DFT results

Task: estimate the MS-PBEl result for the Sc-Pt-Zn compound ScPtZn in Cmcm, #63.
Answer: near-Fermi-level density of states (DOS, window half-width ≈ 0.4 eV) 0.467 states/eV per atom

Task: estimate the HSE06 result for a (001)-oriented surface of SrH4N2 in I4_1/amd, #141 (8.2 Å thick film).
Answer: computed min. direct gap 3.458 eV

Q: What does HSE06 give for a Bi-on-Pb substitution in strontium lead telluride SrPb2Te3 in C2/m, #12 (sublattice concentration 1/10)?
A: The computed maximum bandgap in the neighbourhood of the Fermi energy is 1.312 eV and the computed E_gap (HOMO-LUMO) is 0.000 eV.

Task: estimate the HSE06 result for Ti6CuTeSe in P-6, #174.
Answer: mean atomic volume 16.4 Å3/atom

Task: estimate the WC result for a sheet of GeS.
Answer: VBM depth below vacuum 4.61 eV

Task: estimate the PET-OMat-S (machine-learned potential) result for Na4Al2Sc2Te3Se5 in Cm.
Answer: polycrystalline transverse sound velocity 2.237 km s⁻¹ and Debye temperature ΘD from the average sound velocity 253.0 K

Task: estimate the HSE06 result for a slab model of the (11-20) surface of scandium molybdenum carbide ScMoC2 (approximately 8 Å thick, indexed in the unit cell of the ordered structure).
Answer: computed Eg 0.00 eV

Task: estimate the PBEsol result for the (010) surface of Ba2CoN2 in C2/m (8.4 Å film).
Answer: near-Fermi-level density of states (DOS, window half-width ≈ 0.2 eV) 0.620 states/eV per atom, spin polarization near EF -26.55 % and largest atomic spin magnetic moment 0.937 μ_B

Q: What does HSE06 give for the Ba-Sr-Au-Sn compound BaSrAu2Sn in C2, #5?
A: The near-Fermi-level density of states (DOS, window half-width ≈ 0.4 eV) is 0.257 states/eV per atom.

Q: What does r²SCAN give for a neutral vacancy on the Se sublattice in indium selenide In2Se in P6_3/mmc, #194 (calculated in a cell of 24 atoms)?
A: The average outward displacement of the defect's nearest neighbors is -0.399 Å and the largest host-atom relaxation distance is 0.405 Å.

Task: estimate the HSE06 result for Li substituting for Ni in V6PtNi in Pm-3 (1 in 4).
Answer: near-Fermi-level density of states (DOS, window half-width ≈ 0.4 eV) 0.740 states/eV per atom

Q: What does r²SCAN+D3(BJ) give for the (010) surface of Cd3S2Se in Fdd2 (18.8 Å film)?
A: The computed min. direct gap is 1.636 eV.

Task: estimate the BLYP result for AgBi2SbTe4 in I4/mmm.
Answer: near-Fermi-level density of states (DOS, window half-width ≈ 0.4 eV) 0.482 states/eV per atom

Q: What does r²SCAN+D3(BJ)-ATM give for a neutral vacancy on the Sc sublattice (next to 2 Ge, 10 Sc and 3 Te) in Sc10Ge3Te3 in P-62m, #189 (calculated in a cell of 32 atoms)?
A: The near-Fermi-level density of states (DOS, window half-width ≈ 0.4 eV) is 0.803 states/eV per atom.

Task: estimate the SevenNet-0 (machine-learned potential) result for a (110)-oriented surface of antifluorite Li2S (22.1 Å thick film).
Answer: specific surface energy 0.44 J/m2

Task: estimate the TASK result for a neutral Tl interstitial in lithium scandium thallium fluoride LiScTl2F6 in Fm-3m, #225 (calculated in a cell of 40 atoms).
Answer: computed maximum bandgap in the neighbourhood of the Fermi energy 4.243 eV and computed E_gap (HOMO-LUMO) 0.000 eV